- 3C-SiC (F-43m), migration of the B interstitial, path: the lowest for long-range travel, charge +3: DFT-HSE06 (remark: not checked against measurements) lowest principal value of the saddle's elastic dipole less the ground state's orientation average (positive if it expands the crystal) -4.1 eV, middle principal value of the saddle's elastic dipole less the ground state's orientation average (positive if it expands the crystal) 4.0 eV, highest principal value of the saddle's elastic dipole less the ground state's orientation average (positive if it expands the crystal) 19.3 eV
- monoclinic HfO<sub>2</sub> (P2<sub>1</sub>/c), O-vacancy-assisted migration of O-site N, path: the lowest for long-range travel along one line, charge -1: DFT-PBEsol (remark: a rival form or path lies close; not checked against measurements) lowest principal value of the saddle's elastic dipole less the ground state's orientation average (positive if it expands the crystal) -5.5 eV, middle principal value of the saddle's elastic dipole less the ground state's orientation average (positive if it expands the crystal) -2.6 eV, highest principal value of the saddle's elastic dipole less the ground state's orientation average (positive if it expands the crystal) 2.5 eV
- monoclinic ZrO2 (P21/c), Li migration by the interstitial mechanism, path: the lowest for long-range travel within one plane, charge +1: DFT-r2SCAN (remark: a rival form or path lies close; not checked against measurements) lowest principal value of the saddle's elastic dipole less the ground state's orientation average (positive if it expands the crystal) -5.0 eV, middle principal value of the saddle's elastic dipole less the ground state's orientation average (positive if it expands the crystal) 7.3 eV, highest principal value of the saddle's elastic dipole less the ground state's orientation average (positive if it expands the crystal) 9.8 eV
- diamond cubic Si (Fd-3m), migration of the Ge interstitial, path: the lowest for long-range travel, charge 0: DFT-r2SCAN (remark: a rival form or path lies close; this method missed its lab check) lowest principal value of the saddle's elastic dipole less the ground state's orientation average (positive if it expands the crystal) -3.6 eV, middle principal value of the saddle's elastic dipole less the ground state's orientation average (positive if it expands the crystal) -0.5 eV, highest principal value of the saddle's elastic dipole less the ground state's orientation average (positive if it expands the crystal) 7.7 eV
- 2H-AlN, migration of the Mo interstitial, path: the lowest for long-range travel within one plane, charge +2: DFT-PBEsol (remark: the supercell may bias an open shell's anisotropy; not checked against measurements) lowest principal value of the saddle's elastic dipole less the ground state's orientation average (positive if it expands the crystal) -7.3 eV, middle principal value of the saddle's elastic dipole less the ground state's orientation average (positive if it expands the crystal) 0.6 eV, highest principal value of the saddle's elastic dipole less the ground state's orientation average (positive if it expands the crystal) 7.4 eV